According to LDA, Sn substituting for Sb in Ga3PAsSb (P3m1) (1 in 4) (remark: doubtful) has a net spin moment of the cell of 0.000 μB and a largest spin moment on one atom of 0.000 μB.
At the r2SCAN+rVV10 level, a freestanding sheet of trigonal Ge2Sb2Se5 (P-3m1) (2 layers) shows an electron affinity of 4.62 eV.